Simulation summary

## α-cristobalite SiO2(101) surface with 4.9 single silanol groups/nm², reaction O-InMe2* + O → O-InMe(CH2)* + OH (hydrogen abstraction by a radical; following O-H* + InMe3 → O-InMe2* + CH4; the grafted In is bonded to one O and one OH of the surface), 1.63 nm² cell
r2SCAN+rVV10 results
remark: not checked against measurements
barrier height ΔE‡ referenced to the adsorbed reactant state: 0.13 eV
transition-state energy relative to the separated reactants: -0.30 eV
reverse activation energy relative to the adsorbed products: 0.20 eV
effective barrier with desorption included (largest climb from any state to a later one along the reaction path): 0.33 eV

## TiN (titanium nitride), F_{N}
RPBE results
remark: not checked against measurements
isotropic elastic dipole (positive for lattice expansion): 8.9 eV

## substitutional Cr on the Mo site in freestanding 2H-MoSe2 monolayer
rev-vdW-DF2 results
remark: its spin or shape changed in this method; a lower bound, as the guest's own compounds aren't counted; not checked against measurements
formation energy of the neutral defect under Mo-rich conditions, with μ_Cr referenced to bcc Cr: 0.72 eV
formation energy of the neutral defect under Se-rich conditions, with μ_Cr referenced to bcc Cr: -1.13 eV

## SiMe2Cl2 adsorbed on amorphous Al2O3 with 7.2 OH per nm², coverage 0.90 per nm², intact
r2SCAN+rVV10 results
remark: one small patch, and a learned potential made the glass; the surface is metastable, as it has a lower form; at best metastable, as a reacted form is lower in r2SCAN+rVV10
shortest nonbonded H···O distance between adsorbate H and surface O: 2.14 Å
largest change in silicon-chlorine bond length on adsorption: 0.025 Å
largest change in silicon-carbon bond length on adsorption: -0.016 Å

## isolated neutral H–Li diatomic system, lowest electronic state found, head-on collision, by centre-of-mass energy
scalar-relativistic MP2 results
remark: not checked against measurements
minimum approach distance at an energy of 1 eV: 0.950 Å
minimum approach distance at an energy of 3 eV: 0.844 Å
minimum approach distance at an energy of 10 eV: 0.639 Å
minimum approach distance at an energy of 100 eV: 0.1935 Å
minimum approach distance at an energy of 300 eV: 0.0945 Å

## reaction Ni(CH3N(CH3)CHCH(CH3)O)(dmap)* → Ni(dmap)* + CH3N(CH3)CHCH(CH3)O* on Ni/Si-terminated NiSi(111), dmap: 1-dimethylamino-2-propoxide
harmonic transition-state theory on rev-vdW-DF2 results
remark: this method missed its lab check on barriers; the saddle has no imaginary mode on a rigid slab; the barrier may be too low, as DFT didn't follow the whole path
log10 kf(200 °C) in s⁻¹: 10.5
log10 kf(300 °C) in s⁻¹: 10.9
log10 kf(400 °C) in s⁻¹: 11.3
300 °C reverse rate constant per site at unit coverages, log10(k/s⁻¹): -3.2

## the reaction BCl3* → BCl2* + Cl* on Cu(111)
rev-vdW-DF2 results
remark: not checked against measurements
ΔE of reaction with adsorbates at infinite separation: -0.26 eV

## fragmentation Ta(CH3)2(NH3)Cl2(a) → Ta(CH3)2Cl2(a) + NH3(a) on (10-11)-oriented ε-TaN with nitrogen termination
harmonic transition-state theory on r2SCAN+rVV10//rev-vdW-DF2 results
remark: the same calculation in rev-vdW-DF2 missed its lab check on barriers; a stray imaginary mode, so a lower structure may lie near
log10 kf(200 °C) in s⁻¹: 4.2
log10 kf(300 °C) in s⁻¹: 5.8
log10 kf(400 °C) in s⁻¹: 7.0
300 °C reverse rate constant per site at unit coverages, log10(k/s⁻¹): -1.6

## α-PbO2-type TiO2 supercell (8 formula units) containing 1 Ta_Ti and 1 N_O substitutional defects, lowest arrangement found, stress-free
LDA results
remark: the same calculation in r2SCAN+rVV10 missed its lab check; these methods wrongly put other TiO2 phases below rutile; the α-PbO2-type cell's phonons weren't tested
energy relative to rutile: -28.5 meV per formula unit

## free-standing (001) slab of polar orthorhombic (Pca21) ZrO2 with 6 cation layers, polar axis c, in-plane lattice relaxed, with areas as cut, bare, faces named by its polarization as cut
PBEsol in Quantum ESPRESSO on r2SCAN+rVV10 geometries results
remark: not checked against measurements; the film left that phase as it relaxed, and what it became depends on the search
surface excess energy per unit area relative to the parent crystal, averaged over both sides: 0.881 J/m2

## H/Si(110) surface, H-covered everywhere but the reaction site, reaction Ge2H6(g) → Ge2H5* + H* (dissociative adsorption) at two bonded surface atoms (bare Si and bare Si), 1.25 nm² cell
RPBE//r2SCAN+rVV10 results
remark: r2SCAN+rVV10 missed its lab check on barriers; other bonds change too; the product isn't quite the equation's
reverse barrier: 1.07 eV

## gas-phase reaction BiMe2(NCO) → BiMe2 + NCO
a collision-limit estimate on r2SCAN-D4//PBE0-D3(BJ) results
remark: not checked against measurements
upper bound on log10(k∞/s⁻¹) at 200 °C: -15.3
upper bound on log10(k∞/s⁻¹) at 300 °C: -9.5
upper bound on log10(k∞/s⁻¹) at 400 °C: -5.4

## polar orthorhombic (Pca21) HfO2 with Y on 12.5% of the cation sites, Si on 6.25% of the cation sites and compensating vacancies on 3.12% of the O sites, stress-free, one quasi-random Hf26Y4Si2O62 cell, single domain, axis 1 the long one and 3 along the polarization as counted from fluorite
r2SCAN+rVV10 results
remark: not checked against measurements; the polar phase is strongly distorted
piezoelectric tensor element e31: -2.08 C/m2
piezoelectric tensor element e32: -1.70 C/m2
piezoelectric tensor element e15: -0.08 C/m2
piezoelectric tensor element e24: 0.68 C/m2

## gaseous tris(N,N'-diisopropylformamidinato)indium (In(iPr-fmd)3), In atom (bonded to 6 N), isolated molecule
HSE06 ΔSCF on r2SCAN+rVV10 geometries results
remark: its lab check passed, but lacked some of these elements; its calibration, in a metal, may not carry over
In 3d5/2 core ionization energy (vacuum-level reference, calibrated using one measured peak): 449.24 eV

## SiO2 on (11-20) 4H-SiC, C atom (bonded to 4 Si at 1.75 to 1.93 Å; 1.7 Å from the defect's centre; 2.3 Å into the 4H-SiC from the interface) at a Si dangling bond (backed by three C) (charge +1; 1.1 Å into the 4H-SiC from the interface) in a stack
HSE06 ΔSCF results
remark: atoms' shifts narrowly missed their lab check; one small model of the interface
C 1s core-level shift relative to the mean binding energy inside defect-free 4H-SiC: 0.98 eV

## Σ41 (540)[001] symmetric tilt grain boundary in fcc Au
r2SCAN results
remark: may depend on the cell's size
shortest Au-Au distance: 2.69 Å

## tetragonal (P42/nmc) ZrO2 with uncompensated vacancies on 6.25% of the O sites, stress-free, Zr32O60 cell
r2SCAN+rVV10 results
density ρ: 6.052 g/cm^3
effective phonon frequency of the polar modes: 226 cm-1

## surface reaction CH3N(CH2)CH2CH(CH3)O(ads) + O(ads) → CH3N(CH)CH2CH(CH3)O(ads) + OH(ads) on Ni(111)
rev-vdW-DF2 results
r(C···H) of the scissile bond in the transition structure: 1.51 Å
d(H–O) at the transition state for the incipient bond: 1.27 Å
ν_imag of the transition state (magnitude, slab frozen): 1624 cm-1
net Bader charge of the adsorbate at the transition state: -1.46 e
zero-point energy contribution to the forward activation barrier: -0.19 eV

## isolated neutral Zn–Mo diatomic system, lowest electronic state found, spin-unrestricted
scalar-relativistic r2SCAN results
expectation value of the total spin-squared operator S² at r = 2.2 Å: 12.01
expectation value of the total spin-squared operator S² at r = 2.4 Å: 12.02
expectation value of the total spin-squared operator S² at r = 2.6 Å: 12.02

## Cu5Cs2Se4 (Cmcm), r2SCAN structure, axes a < c < b
PBEsol + Boltzmann transport with a constant mean free path results
remark: not checked against measurements
orbital MR (B ⊥ I, Bλ = 100 T nm, three-axis average): 2.9 %
orbital MR (B ⊥ I, Bλ = 1000 T nm, three-axis average): 75 %
longitudinal Lorentz-force magnetoresistance Δρ/ρ0 (three-axis mean, B × mean free path = 100 T nm): 1.3 %
longitudinal Lorentz-force magnetoresistance Δρ/ρ0 (three-axis mean, B × mean free path = 1000 T nm): 21 %

## surface-hydroxylated m-HfO2(-111) (2.3 OH_t and 2.3 OH_br per nm²), Cl atom (bonded to Hf of the surface; accepting an H bond from O) of reacted Si(nPr)Cl3 (split into C3H7Cl2Si (on Hf and O) and Cl (on Hf)), coverage 0.76 per nm²
PBEsol ΔSCF on r2SCAN+rVV10 geometries results
remark: its lab check passed, but had no case like this; other products may be lower
Cl 2p3/2 core-level binding energy (CLBE, from the surface's pre-adsorption vacuum level, aligned to one measured peak): 202.91 eV

## a 3-atom Pt cluster on Ru(0001), lowest heaped or upright form
r2SCAN+rVV10 results
shortest intracluster Pt–Pt distance: 2.48 Å
minimum distance to surface Ru atoms: 2.50 Å
net Bader charge of the cluster: -0.76 e
net Hirshfeld spin moment of the cluster: 0.0 μB
adhesion energy relative to the free cluster frozen in its supported geometry (positive = bound): 8.64 eV

## beta-dimolybdenum nitride, r2SCAN structure
PBEsol results
remark: the lattice has imaginary phonons at 295 K in one or more functionals
ρλ along the a axis at constant λ: 7.67 ×10⁻¹⁶ Ω m²
ρλ along the c axis at constant λ: 8.72 ×10⁻¹⁶ Ω m²
resistivity-mean free path product ρλ in the constant-λ approximation (from the orientationally averaged conductivity): 7.99 ×10⁻¹⁶ Ω m²

## rhombohedral yttrium oxyfluoride, W_{Y}
r2SCAN results
d_min(W–O), q = -2: 2.04 Å
Δr(W) from the lattice site, q = -2: 1.06 Å
d_min(W–O), q = -3: 1.97 Å
Δr(W) from the lattice site, q = -3: 0.58 Å
d_min(W–O), q = -4: 2.05 Å
Δr(W) from the lattice site, q = -4: 0.61 Å

## Si2N2O (Cmc21), vacancy of O, charge -1, spin 1/2, about C1 symmetry, nucleus: Si with 3 N at 1.79 to 1.83 Å and 1 Si at 2.38 Å, 2.38 Å from the atom with the most spin
PBEsol on HSE06 geometries results
remark: the isotropic part lacks core polarization
²⁹Si isotropic hyperfine coupling constant: -11.7 MHz
silicon-29 dipolar hyperfine coupling constant (A∥ − A_iso)/2: -17.5 MHz

## 4H-silicon carbide, Mn_{Si}, 4H polytype, charge -2, spin 5/2, on the hexagonal site of Si, about C3v symmetry, nucleus: C with 4 Si at 1.86 to 1.90 Å, 4.78 Å from the atom with the most spin, mean of 9 alike
HSE06 results
¹³C hyperfine A-tensor eigenvalue closest to zero: 1.53 MHz
principal ¹³C hyperfine coupling constant of intermediate magnitude: 1.53 MHz
A(¹³C) principal value (largest in magnitude): 2.49 MHz
core contribution to A_iso(¹³C): -0.13 MHz

## isolated neutral Hf–Pt diatomic system, lowest electronic state found, relative to the separate atoms
scalar-relativistic PBE0 results
remark: not checked against measurements; lacks spin-orbit coupling, which matters here
interatomic potential energy U(r) at r = 1.1 Å: 170.4 eV
interatomic potential energy U(r) at r = 1.2 Å: 103.6 eV
interatomic potential energy U(r) at r = 1.3 Å: 62.49 eV
interatomic potential energy U(r) at r = 1.4 Å: 36.91 eV
interatomic potential energy U(r) at r = 1.5 Å: 20.60 eV
interatomic potential energy U(r) at r = 1.6 Å: 10.30 eV

## C (Fd-3m), O on C's site, charge +1, spin 1/2, about C3v symmetry, nucleus: O with 3 C at 1.53 Å, part of the defect, 2.11 Å from the atom with the most spin
HSE06 results
local p-channel spin population (PAW-sphere projection): 0.048 electrons

## gaseous InHI2
PBE0-D3(BJ) results
molecular dipole moment: 1.57 D
ε_HOMO: -7.65 eV
calculated ΔE_HOMO-LUMO: 5.49 eV
ZPE correction to the electronic energy: 18.8 kJ/mol
S⦵(298 K): 347 J/(mol K)
harmonic wavenumber of the strongest infrared band: 465 cm-1

## ZrB2 (zirconium diboride) (P6/mmm), vacancy-assisted W migration, on Zr's site, paired with a vacancy of Zr, rich limits set by the pure elements or spontaneous vacancies, ignoring other compounds
optB86b-vdW on r2SCAN geometries results
remark: the same calculation in r2SCAN missed its lab check; may not be converged with the cell's size; diffusion in real samples may be far faster
Q with thermal equilibrium vacancies (Zr-rich limit): 11.46 eV
Q with thermal equilibrium vacancies (B-rich limit): 8.30 eV

## a single Ir adatom on Ir(111) with Ta in a quarter of its top layer
transition-state theory on PBEsol with r2SCAN+rVV10's prefactor results
remark: not checked against measurements; the added element's arrangement is assumed
hop frequency per pathway in the easiest direction at 25 °C: 64 s⁻¹
hop frequency per pathway in the easiest direction at 100 °C: 8800 s⁻¹
hop frequency per pathway in the easiest direction at 250 °C: 2.4e+06 s⁻¹
hop frequency per pathway in the easiest direction at 400 °C: 5.3e+07 s⁻¹

## aqueous cleavage of the Si-H bond of SiH(SiH3)2-H (a cluster model of silicon) by HF2⁻ with NH4⁺, 3 further explicit waters, etchant at 1 mol/L, its parts already together, associative path
ωB97M-V/C-PCM//B3LYP-D4 results
remark: this method missed its lab check
ΔG‡ at 25 °C (maximum rise in G from the reactants or any prior minimum): 88.9 kJ/mol
log10 k (Eyring, per bond, k in s⁻¹, 25 °C, 1 M preassociated etchant): -2.8